Calculated properties

| compound | symmetry | method | remark | formation energy from the elements [eV per atom] |
|---|---|---|---|---|
| trigonal BaVRuO<sub>6</sub> (barium vanadium ruthenium oxide) | P312 | r²SCAN | not the ground state | -2.2 |
| orthorhombic intermetallic Ba<sub>3</sub>CaMg | Cmcm | MACE-MPA-0 (machine-learned potential) | - | 0.0 |